| formula | symmetry | system | theory | result |
|---|---|---|---|---|
| gallium aluminum oxide (GaAlO<sub>3</sub>) | R3m | biaxially strained by -1% in the (0001) plane | PBE+D3(BJ) | volume per atom 10.4 Å³/atom |
| B<sub>3</sub>P<sub>2</sub>N | Imm2 | - | PET-OMAD-S (machine-learned potential) | longitudinal sound velocity v<sub>l</sub> (polycrystalline) 11.61 km/s; S-wave velocity of the polycrystalline material 7.287 km/s; Debye temperature from elastic wave velocities 1127 K |
| rock-salt RbH | Fm-3m | - | DFT-PBEsol | electron band mass 0.46 mₑ |
| MoWCSi | P3m1 | - | DFT-PBEsol | elastic stiffness coefficient c<sub>13</sub> 194.7 GPa; elastic stiffness coefficient c<sub>33</sub> 570.7 GPa; elastic stiffness coefficient c<sub>44</sub> 225.3 GPa; directionally averaged bare plasma frequency 3.985 eV; ω<sub>p</sub> (basal plane) 3.534 eV; ω<sub>p</sub> ∥ c 4.762 eV |